rev-vdW-DF2 predicts that CH3CH(CH2)OH(ads) on Mo(110) has a Bader charge on the adsorbate (net) of -0.52 e, a work function change upon adsorption at one adsorbate per 1.12 nm² of -0.95 eV and a highest harmonic vibrational frequency of the adsorbate of 3469 1/cm.
r²SCAN+rVV10 predicts that CF4 adsorbate on a clean Cu2O(111) substrate (coverage 0.81 per nm², intact) (remark: the surface is metastable, as it has a lower form) has a Bader charge on the adsorbate (net, positive for electron loss) of -0.04 e and a vacuum energy level shift on adsorption of -0.14 eV.
rev-vdW-DF2 predicts that CH2 adsorbed on Ru(0001) precovered with 1.9 (EtCp) per nm² (1.59 nm² cell) has a Bader charge on the adsorbate (net) of -0.50 e, a work function change upon adsorption, ΔΦ of -0.05 eV and a highest harmonic vibrational frequency of the adsorbate of 2935 1/cm.
r²SCAN+rVV10 predicts that Hf(OEt)4 adsorbed on α-cristobalite SiO2(101) with 4.9 single silanols per nm² (coverage 0.61 per nm², intact) (remark: at best metastable, as a reacted form is lower in r2SCAN+rVV10) has a Bader charge on the adsorbate (net, positive for electron loss) of 0.06 e and a vacuum energy level shift on adsorption of -0.24 eV.
rev-vdW-DF2 predicts that cyclo-CCCH2CHCHCCHCH adsorbed on Rh(111) has a Bader charge on the adsorbate (net) of -0.54 e, a work function change upon adsorption at one adsorbate per 1.01 nm² of -1.04 eV and a highest harmonic vibrational frequency of the adsorbate of 3041 1/cm.
rev-vdW-DF2 gives CH2CHCCH2(ads) on Ir(211) a Bader charge on the adsorbate (net) of -0.25 e, a work function change upon adsorption at one adsorbate per 1.09 nm² of -0.56 eV and a highest harmonic vibrational frequency of the adsorbate of 3113 1/cm.
r²SCAN+rVV10 gives HfCl4(ads) on surface-fluorinated wurtzite-structure ZnO(10-10) with 11.9 F per 100 Å² (coverage 0.75 per nm², intact) (remark: the surface is metastable, as it has a lower form; at best metastable, as a reacted form is lower in r2SCAN+rVV10; a bond of the surface opens) a Bader charge on the adsorbate (net, positive for electron loss) of 0.08 e and a vacuum energy level shift on adsorption of -0.08 eV.
rev-vdW-DF2 gives CH3C(CH)(CH3)NH2(ads) on Ni(111) a Bader charge on the adsorbate (net) of -0.26 e, a work function change upon adsorption at one adsorbate per 0.85 nm² of -1.41 eV and a highest harmonic vibrational frequency of the adsorbate of 3400 1/cm.
r²SCAN+rVV10 predicts that NH3 adsorbed on bare β-Si3N4(0001) (coverage 0.67 per nm², intact) (remark: the surface is metastable, as it has a lower form) has a Bader charge on the adsorbate (net, positive for electron loss) of -0.01 e and a vacuum energy level shift on adsorption of -0.64 eV.
r²SCAN+rVV10 gives Mo(CO)6 on monoclinic HfO2(001) after fluorination to 7.6 bridging F per square nanometre (coverage 0.95 per nm², intact) (remark: one of several forms of this termination; the surface is metastable, as it has a lower form) a Bader charge on the adsorbate (net, positive for electron loss) of 0.04 e and a vacuum energy level shift on adsorption of -0.88 eV.
r²SCAN+rVV10 predicts that imidazole adsorbed on TiN(111), with a full layer of NH in the places of the next N (coverage 1.08 per nm², intact) (remark: an idealized termination) has a Bader charge on the adsorbate (net, positive for electron loss) of -0.03 e and an adsorption-induced work function change of 1.33 eV.